Simulation summary

We ran transition-state theory on rev-vdW-DF2//r2SCAN+rVV10 on RuO4 adsorbed on a full inhibitor layer of 2,2,6,6-tetramethyl-3,5-heptanedione (enol) (bound by Hthd → C11H19O2* + ½ H2; 1.7 per nm²) on bare TiN(100) (1.78 nm² cell) (remark: not checked against measurements; its electronic state is in doubt; with estimated vibrations) and found that its activation energy for molecular desorption from the Arrhenius equation at 250 °C is 5.58 eV, its log10[k_des,mol (s⁻¹)] at 150 °C is -48.6, its log10[k_des,mol (s⁻¹)] at 250 °C is -35.9 and its log10[k_des,mol (s⁻¹)] at 350 °C is -27.3.

We ran transition-state theory on optB88-vdW//r2SCAN+rVV10 on bis(cyclopentadienyl)nickel adsorbed on amorphous SiO2 surface with an OH density of 4.1 nm⁻² (1.45 nm² periodic slab model) (remark: not checked against measurements; one patch of a glass that a learned potential made; the slab has a lower form) and found that its activation energy for molecular desorption from the Arrhenius equation at 250 °C is 0.92 eV, its log10[k_des,mol (s⁻¹)] at 150 °C is 5.3, its log10[k_des,mol (s⁻¹)] at 250 °C is 7.4, its log10[k_des,mol (s⁻¹)] at 350 °C is 8.8 and its log10[k_des,mol (s⁻¹)] at 450 °C is 9.8.

We ran transition-state theory on rev-vdW-DF2//r2SCAN+rVV10 on dimethylbis(methylcyclopentadienyl)hafnium adsorbed on disordered RuO2 layer on Ru(0001), with 3.8 OH per nm² (a model of ruthenium's native oxide) (1.57 nm² cell) (remark: not checked against measurements; its electronic state is in doubt; one patch of a glass that a learned potential made) and found that its activation energy for molecular desorption from the Arrhenius equation at 250 °C is 0.95 eV, its log10[k_des,mol (s⁻¹)] at 150 °C is 8.2, its log10[k_des,mol (s⁻¹)] at 250 °C is 10.4, its log10[k_des,mol (s⁻¹)] at 350 °C is 11.9 and its log10[k_des,mol (s⁻¹)] at 450 °C is 12.9.

When bis(ethylcyclopentadienyl)ruthenium adsorbed on a full inhibitor layer of aniline (bound by aniline → C6H6N* + ½ H2; 3.9 per nm²) on Cu(100) (clean surface) (1.01 nm² periodic slab model) is calculated with transition-state theory on r2SCAN+rVV10 (remark: not checked against measurements; crowded by its periodic images; with estimated vibrations), the activation energy for molecular desorption from the Arrhenius equation at 250 °C is 0.74 eV, the log10 of the prefactor of molecular desorption in s⁻¹ at 250 °C is 18.2, the log10[k_des,mol (s⁻¹)] at 150 °C is 9.4, the log10[k_des,mol (s⁻¹)] at 250 °C is 11.1 and the log10[k_des,mol (s⁻¹)] at 350 °C is 12.3.

When H2O adsorbed on a full inhibitor layer of acetic acid (bound by AcOH → C2H3O2* + ½ H2; 7.2 per nm²) on Pt(111) (clean surface) (1.67 nm² periodic slab model) is calculated with transition-state theory on r2SCAN+rVV10 (remark: this method missed its lab check on layers' densities and losses; includes a rearrangement of the surface), the activation energy for molecular desorption from the Arrhenius equation at 250 °C is 0.56 eV, the log10 of the prefactor of molecular desorption in s⁻¹ at 250 °C is 16.0, the log10[k_des,mol (s⁻¹)] at 150 °C is 9.3, the log10[k_des,mol (s⁻¹)] at 250 °C is 10.6, the log10[k_des,mol (s⁻¹)] at 350 °C is 11.4 and the log10[k_des,mol (s⁻¹)] at 450 °C is 12.0.

When bis(ethylbenzene)molybdenum adsorbed on amorphous HfO2 surface with an OH density of 6.7 nm⁻² (1.19 nm² periodic slab model) is calculated with transition-state theory on optB88-vdW//r2SCAN+rVV10 (remark: not checked against measurements; crowded by its periodic images; one patch of a glass that a learned potential made), the activation energy for molecular desorption from the Arrhenius equation at 250 °C is 1.40 eV, the log10[k_des,mol (s⁻¹)] at 150 °C is 1.1, the log10[k_des,mol (s⁻¹)] at 250 °C is 4.3, the log10[k_des,mol (s⁻¹)] at 350 °C is 6.5 and the log10[k_des,mol (s⁻¹)] at 450 °C is 8.0.

We ran transition-state theory on r2SCAN+rVV10 on tetrakis(dimethylamido)hafnium adsorbed on a full inhibitor layer of aniline (bound by aniline → C6H6N* + ½ H2; 3.0 per nm²) on bare Rh(111) (0.99 nm² cell) (remark: not checked against measurements; r2SCAN+rVV10's magnetism here may be an artefact; with estimated vibrations) and found that its activation energy for molecular desorption from the Arrhenius equation at 250 °C is 1.00 eV, its log10 of the prefactor of molecular desorption in s⁻¹ at 250 °C is 19.1, its log10[k_des,mol (s⁻¹)] at 150 °C is 7.1, its log10[k_des,mol (s⁻¹)] at 250 °C is 9.4 and its log10[k_des,mol (s⁻¹)] at 350 °C is 11.0.

We ran transition-state theory on r2SCAN+rVV10 on (cyclopentadienyl)tris(dimethylamido)zirconium adsorbed on a full inhibitor layer of (dimethylamino)trimethylsilane (bound by SiMe3(NMe2) → SiC5H14N* + ½ H2; 2.0 per nm²), less one molecule per cell, on W(110) (clean surface) (1.48 nm² periodic slab model) (remark: not checked against measurements; with estimated vibrations) and found that its activation energy for molecular desorption from the Arrhenius equation at 250 °C is 2.24 eV, its log10 of the prefactor of molecular desorption in s⁻¹ at 250 °C is 24.1, its log10[k_des,mol (s⁻¹)] at 150 °C is -2.6, its log10[k_des,mol (s⁻¹)] at 250 °C is 2.5 and its log10[k_des,mol (s⁻¹)] at 350 °C is 6.0.

When Si3H8 adsorbed on unpassivated, adsorbate-free p(2x2) Ge(100) with asymmetric surface dimers (1.28 nm² periodic slab model) is calculated with transition-state theory on r2SCAN+rVV10, the activation energy for molecular desorption from the Arrhenius equation at 250 °C is 0.72 eV, the log10 of the prefactor of molecular desorption in s⁻¹ at 250 °C is 18.3, the log10[k_des,mol (s⁻¹)] at 150 °C is 9.7, the log10[k_des,mol (s⁻¹)] at 250 °C is 11.4 and the log10[k_des,mol (s⁻¹)] at 350 °C is 12.5.

We ran transition-state theory on optB88-vdW//r2SCAN+rVV10 on tetrakis(dimethylamido)hafnium adsorbed on a full inhibitor layer of (dimethylamino)trimethylsilane (bound by SiMe3(NMe2) → SiC5H14N* + ½ H2; 2.2 per nm²) on Ru(10-10) (clean surface) (0.92 nm² periodic slab model) (remark: not checked against measurements; crowded by its periodic images; its electronic state is in doubt; r2SCAN+rVV10's magnetism here may be an artefact; the inhibitors move aside, over an unknown barrier; with estimated vibrations) and found that its activation energy for molecular desorption from the Arrhenius equation at 250 °C is 1.28 eV, its log10[k_des,mol (s⁻¹)] at 150 °C is 3.8, its log10[k_des,mol (s⁻¹)] at 250 °C is 6.7 and its log10[k_des,mol (s⁻¹)] at 350 °C is 8.7.

When TiCl4 adsorbed on a full inhibitor layer of acetylacetone (enol) (bound by Hacac + OH* → C5H7O2* + H2O; 2.0 per nm²), less one molecule per cell, on amorphous TiO2 surface with an OH density of 4.1 nm⁻² (1.46 nm² periodic slab model) is calculated with transition-state theory on ωB97M-V//r2SCAN+rVV10 (remark: not checked against measurements; a better pose may have been missed; one patch of a glass that a learned potential made; with estimated vibrations), the activation energy for molecular desorption from the Arrhenius equation at 250 °C is 1.01 eV, the log10[k_des,mol (s⁻¹)] at 150 °C is 5.3, the log10[k_des,mol (s⁻¹)] at 250 °C is 7.6 and the log10[k_des,mol (s⁻¹)] at 350 °C is 9.1.

We ran transition-state theory on optB88-vdW//r2SCAN+rVV10 on tricarbonyl(trimethylenemethane)ruthenium adsorbed on a full inhibitor layer of butanethiol (bound by BuSH → C4H9S* + H*; 2.5 per nm²) on bare TiC(100) (1.21 nm² cell) (remark: not checked against measurements; with estimated vibrations) and found that its activation energy for molecular desorption from the Arrhenius equation at 250 °C is 0.69 eV, its log10[k_des,mol (s⁻¹)] at 150 °C is 9.3, its log10[k_des,mol (s⁻¹)] at 250 °C is 10.9 and its log10[k_des,mol (s⁻¹)] at 350 °C is 12.0.

When diethylzinc adsorbed on a full inhibitor layer of aniline (bound by aniline + OH* → C6H6N* + H2O; 4.5 per nm²), less one molecule per cell, on amorphous Al2O3 surface with an OH density of 7.2 nm⁻² (1.11 nm² periodic slab model) is calculated with transition-state theory on HSE06-D3(BJ)//r2SCAN+rVV10 (remark: not checked against measurements; crowded by its periodic images; one patch of a glass that a learned potential made; the slab has a lower form; with estimated vibrations), the activation energy for molecular desorption from the Arrhenius equation at 250 °C is 0.52 eV, the log10[k_des,mol (s⁻¹)] at 150 °C is 10.8, the log10[k_des,mol (s⁻¹)] at 250 °C is 12.0 and the log10[k_des,mol (s⁻¹)] at 350 °C is 12.8.

We ran transition-state theory on HSE06-D3(BJ)//r2SCAN+rVV10 on HfCl4 adsorbed on a full inhibitor layer of (3-aminopropyl)triethoxysilane (bound by APTES → SiC9H22NO3* + H*; 1.7 per nm²) on a-Si3N4 slab terminated by NH2 (4.3 nm⁻²) and NH (4.3 nm⁻²) (1.16 nm² periodic slab model) (remark: not checked against measurements; one patch of a glass that a learned potential made; the reference layer relaxed to a lower form; the slab has a lower form; with estimated vibrations) and found that its activation energy for molecular desorption from the Arrhenius equation at 250 °C is 2.12 eV, its log10[k_des,mol (s⁻¹)] at 150 °C is -8.1, its log10[k_des,mol (s⁻¹)] at 250 °C is -3.3 and its log10[k_des,mol (s⁻¹)] at 350 °C is 0.0.

We ran transition-state theory on r2SCAN+rVV10 on bis(ethylcyclopentadienyl)ruthenium adsorbed on a full inhibitor layer of (dimethylamino)trimethylsilane (bound by SiMe3(NMe2) + H* → SiC3H9* + C2H7N; 2.7 per nm²), less one molecule per cell, on amorphous MoO3 with 4.1 OH per nm² (a model of molybdenum's native oxide) (1.46 nm² cell) (remark: not checked against measurements; one patch of a glass that a learned potential made; with estimated vibrations) and found that its activation energy for molecular desorption from the Arrhenius equation at 250 °C is 1.01 eV, its log10 of the prefactor of molecular desorption in s⁻¹ at 250 °C is 18.2, its log10[k_des,mol (s⁻¹)] at 150 °C is 6.2, its log10[k_des,mol (s⁻¹)] at 250 °C is 8.5 and its log10[k_des,mol (s⁻¹)] at 350 °C is 10.1.

We ran transition-state theory on r2SCAN+rVV10 on tetrakis(dimethylamido)hafnium adsorbed on a full inhibitor layer of butanethiol (bound by BuSH → C4H9S* + H*; 3.6 per nm²) on bare CoSi2(111) with the surface stacking sequence Si/Co/Si (1.10 nm² periodic slab model) (remark: not checked against measurements; with estimated vibrations) and found that its activation energy for molecular desorption from the Arrhenius equation at 250 °C is 0.74 eV, its log10 of the prefactor of molecular desorption in s⁻¹ at 250 °C is 19.1, its log10[k_des,mol (s⁻¹)] at 150 °C is 10.3, its log10[k_des,mol (s⁻¹)] at 250 °C is 12.0 and its log10[k_des,mol (s⁻¹)] at 350 °C is 13.1.